Calculated properties

The reaction Si-O + H2O → Si-OH + H-O of one molecule with one Si-O bond in a-SiO2 (one bond chosen as representative, 1.63 Å long, coordination 4 O at the attacked Si and 2 Si at the leaving O, angle at that O 126°) was studied in rev-vdW-DF2 on r2SCAN+rVV10 geometries (remark: the same calculation in r2SCAN+rVV10 missed its lab check on reaction energies; a learned potential made the glass), where its reaction energy (from the free gas and the empty glass, negative if favourable) equals 0.51 eV.